Task: estimate the r²SCAN result for the Σ99 (771)[1-10] symmetric tilt grain boundary in diamond-cubic C (remark: from thin grains and few k-points, so it can be tenths of an eV off; a lower structure may exist).
Answer: position of the highest occupied level relative to the bulk valence band edge 0.00 eV and lowest unoccupied level relative to the bulk conduction band minimum -0.76 eV

Task: estimate the r2SCAN on r2SCAN+rVV10 geometries result for a Br atom (bonded to H, and to Ti of the surface) of intact adsorbed HBr on clean C54-TiSi<sub>2</sub>(001) slab (coverage 0.64 per nm²) (remark: the thin slab distorts; the surface is metastable, as it has a lower form; at best metastable, as a reacted form is lower).
Answer: Bader charge on Br in the ground state -0.18 e, Bader charge of Br with the core hole (hole charge included) 0.16 e and screening electrons gained by the adsorbate with the core hole (Bader count, which overstates charge transfer) 0.78

Q: What does r2SCAN on HSE06 geometries give for As incorporated on the Si sublattice in beta-Si<sub>3</sub>N<sub>4</sub> (space group P6<sub>3</sub>/m, no. 176) (charge 0, spin 1/2, about Cs symmetry, nucleus: N with 2 Si at 1.73 Å and 1 As at 1.84 Å, 1.84 Å from the atom with the most spin) (remark: this charge is never the stable one; in a test radical the isotropic part was over 25% off the all-electron value)?
A: The isotropic ¹⁴N hfcc is 34.4 MHz and the b(¹⁴N) in A∥ = a + 2b is 3.51 MHz.

Q: What does r²SCAN give for an In atom (bonded to 4 O; to 5 O without the defect; 2.82 Å from the defect) at an O vacancy (charge +2; the missing O was bonded to 3 In and 1 Zn; nearest metals In at 2.1 Å, In at 2.2 Å, Zn at 2.4 Å, In at 2.8 Å and Zn at 3.5 Å) in amorphous In-Ga-Zn oxide (In:Ga:Zn = 1:1:2) (remark: not checked against measurements; a learned potential made the glass; includes a lasting rearrangement of the glass; without the cell's charged background, about 0.2 eV higher per unit of positive charge; with the core hole its sign may differ)?
A: The initial-state In 1s core-level shift (CLS) from the mean In binding energy in the defect-free film is 0.76 eV and the initial-state contribution to the In 1s binding energy shift, referenced to the same atom with no defect present is 0.36 eV.

Q: What does PBEsol on r2SCAN+rVV10 geometries give for a shorted capacitor of wurtzite Al0.67Sc0.33N (0001) between Zr-ended ZrN(111) electrodes (8 cation planes thick, ordered alloy with zigzag chains of the rarer cation, rock-salt ZrN strained to fit the film, abrupt single-domain model) (remark: the same calculation in HSE06 missed its lab check; a band edge may be pinned at the Fermi level)?
A: The electron Schottky barrier height with polarization pointing away from the interface is 0.62 eV, the E<sub>C</sub> − E<sub>F</sub> at the interface that the polarisation points towards is 0.22 eV, the hole SBH at the interface on the tail side of the polarization vector is 2.10 eV and the p-type SBH (polarization into the interface) is 2.50 eV.

Q: What does rev-vdW-DF2 give for an ordered monolayer of the phosphonic acid C12H27O3P (R-PO(OH)2 → RPO3* + H2, R = dodecyl) on clean Cu(111) (5.21 molecules per nm², 2 per cell) (remark: not checked against measurements)?
A: The WF of the uncoated surface is 5.07 eV.

Task: estimate the r2SCAN-D4//PBE0-D3(BJ) result for the gas-phase reaction [Zr(SiH3)4]2 → 2 Zr(SiH3)4 (remark: not checked against measurements; a species has a lower, rearranged form).
Answer: ΔH<sub>diss</sub> at 298 K 434.3 kJ mol⁻¹

Q: What does harmonic transition-state theory on RPBE//rev-vdW-DF2 give for SiHBr<sub>3</sub>* → SiBr<sub>3</sub>* + H* on the Si-terminated TaSi<sub>2</sub>(10-12) surface (remark: the saddle is mainly another motion than the bond's breaking)?
A: The 300 °C reverse rate constant per site at unit coverages, log10(k/s⁻¹) is 5.6 and the log10 of the reactive sticking coefficient at 300 °C is -8.6.